Calculated properties

PdPtTe3 [R-3m] / r2SCAN+rVV10, harmonic / lowest phonon among the waves that double the cell (negative if imaginary) by r2SCAN: 17 cm⁻¹ / highest phonon at Γ without the LO shift by r2SCAN: 204 cm⁻¹ / lowest optical phonon at Γ (negative if imaginary) by r2SCAN: 30 cm⁻¹ / mean phonon frequency by r2SCAN: 126 cm⁻¹ / zero-point energy by r2SCAN: 23.4 meV per atom / ratio of the lowest phonon gap's upper edge to its lower (1 if there is no gap) by r2SCAN: 1
La2Ni2Zn [Immm] / r2SCAN+rVV10, harmonic / lowest phonon among the waves that double the cell (negative if imaginary) by r2SCAN: 41 cm⁻¹ / highest phonon at Γ without the LO shift by r2SCAN: 185 cm⁻¹ / lowest optical phonon at Γ (negative if imaginary) by r2SCAN: 87 cm⁻¹ / mean phonon frequency by r2SCAN: 106 cm⁻¹ / zero-point energy by r2SCAN: 19.8 meV per atom / ratio of the lowest phonon gap's upper edge to its lower (1 if there is no gap) by r2SCAN: 1.14
ordered Mg0.5Zn0.5Se [Pmn2_1] / r2SCAN+rVV10, harmonic / lowest phonon among the waves that double the cell (negative if imaginary) by r2SCAN: 30 cm⁻¹ / highest phonon at Γ without the LO shift by r2SCAN: 313 cm⁻¹ / lowest optical phonon at Γ (negative if imaginary) by r2SCAN: 61 cm⁻¹ / mean phonon frequency by r2SCAN: 174 cm⁻¹ / zero-point energy by r2SCAN: 32.4 meV per atom / ratio of the lowest phonon gap's upper edge to its lower (1 if there is no gap) by r2SCAN: 1.03
Sr8PtN4 [R-3m] / r2SCAN+rVV10, harmonic / lowest phonon among the waves that double the cell (negative if imaginary) by r2SCAN: 27 cm⁻¹ / highest phonon at Γ without the LO shift by r2SCAN: 419 cm⁻¹ / lowest optical phonon at Γ (negative if imaginary) by r2SCAN: 51 cm⁻¹ / mean phonon frequency by r2SCAN: 180 cm⁻¹ / zero-point energy by r2SCAN: 33.5 meV per atom / ratio of the lowest phonon gap's upper edge to its lower by r2SCAN with dispersion forces (1 if there is no gap): 1.2
SrPt2As2 [P2_1/c] / r2SCAN+rVV10, harmonic / lowest phonon among the waves that double the cell (negative if imaginary) by r2SCAN: 31 cm⁻¹ / highest phonon at Γ without the LO shift by r2SCAN: 232 cm⁻¹ / lowest optical phonon at Γ (negative if imaginary) by r2SCAN: 45 cm⁻¹ / mean phonon frequency by r2SCAN: 125 cm⁻¹ / zero-point energy by r2SCAN: 23.2 meV per atom / ratio of the lowest phonon gap's upper edge to its lower by r2SCAN with dispersion forces (1 if there is no gap): 1
Rb2TeSe4 [C2/m] / r2SCAN+rVV10, harmonic / lowest phonon among the waves that double the cell (negative if imaginary) by r2SCAN: 29 cm⁻¹ / highest phonon at Γ without the LO shift by r2SCAN: 256 cm⁻¹ / lowest optical phonon at Γ (negative if imaginary) by r2SCAN: 41 cm⁻¹ / mean phonon frequency by r2SCAN: 104 cm⁻¹ / zero-point energy by r2SCAN: 19.2 meV per atom / ratio of the lowest phonon gap's upper edge to its lower (1 if there is no gap) by r2SCAN: 1.54
ordered Mg0.8Cd0.2Te [P3m1] / r2SCAN+rVV10, harmonic / lowest phonon among the waves that double the cell (negative if imaginary) by r2SCAN: 7 cm⁻¹ / highest phonon at Γ without the LO shift by r2SCAN: 286 cm⁻¹ / lowest optical phonon at Γ (negative if imaginary) by r2SCAN: 14 cm⁻¹ / mean phonon frequency by r2SCAN: 148 cm⁻¹ / zero-point energy by r2SCAN: 27.5 meV per atom / ratio of the lowest phonon gap's upper edge to its lower (1 if there is no gap) by r2SCAN: 1.07
Ba2La2Se5 [Cmce] / r2SCAN+rVV10, harmonic / lowest phonon among the waves that double the cell (negative if imaginary) by r2SCAN: 26 cm⁻¹ / highest phonon at Γ without the LO shift by r2SCAN: 188 cm⁻¹ / lowest optical phonon at Γ (negative if imaginary) by r2SCAN: 46 cm⁻¹ / mean phonon frequency by r2SCAN: 111 cm⁻¹ / zero-point energy by r2SCAN: 20.7 meV per atom / ratio of the lowest phonon gap's upper edge to its lower by r2SCAN with dispersion forces (1 if there is no gap): 1